1. SrNiCuZn in R3m: r2SCAN meta-GGA V/N 20 Å^3/atom